First-principles data

Si(111), with one H on each top Si atom, recoil ejection of SiH from the surface, kick 25° from the outward normal at a random open azimuth to the group SiH as a whole, which has 3 Si-Si bonds to the surface and whose Si lies 1.50 Å below the highest atom, 1.15 nm² cell at 0 K by PBEsol on r2SCAN geometries (remark: the same calculation in r2SCAN missed its lab check on differences between elements' cohesive energies) → unrelaxed removal energy of neutral SiH (all atoms fixed) 6.85 eV
fluorinated (-111)-oriented surface of monoclinic-phase HfO2 with fluorine at 18.3 atoms per square nanometre, recoil ejection of O from the surface, kick 25° from the outward normal at a random open azimuth to the O atom, which has 3 O-Hf bonds to the surface and lies 1.84 Å below the highest atom, 1.31 nm² cell at 0 K by r²SCAN (remark: not checked against measurements) → energy cost of removing a neutral oxygen atom with all atomic positions fixed 9.90 eV
bare (100) face of Si0.5Ge0.5 reconstructed into a p(2×2) pattern of tilted dimers, recoil ejection of Ge from the surface, kick 50° from the outward normal at a random open azimuth to the Ge atom, which has 2 Ge-Ge and 1 Ge-Si bonds to the surface and is outermost, 1.22 nm² cell at 0 K by RPBE on r2SCAN geometries (remark: not checked against measurements) → energy cost of removing a neutral germanium atom with all atomic positions fixed 4.74 eV
amorphous SiO2 with 4.1 Si-CH3 per nm², recoil ejection of CH3 from the surface, kick along the outward normal to the group CH3 as a whole, which has 1 C-Si bond to the surface and whose C lies 0.82 Å below the highest atom, 1.45 nm² cell at 0 K by r2SCAN+rVV10 on r2SCAN geometries (remark: not checked against measurements; a learned potential made the glass) → unrelaxed removal energy of neutral CH3 (all atoms fixed) 4.53 eV